First-principles data

With optB88-vdW, we obtain for tetragonal ordered Mg2Sn0.25Si0.5Ge0.25 [No. 139] an energy relative to the composition-weighted average of Mg4SiGe and Mg4SnSi in their P4/mmm forms of 2.202 meV per atom.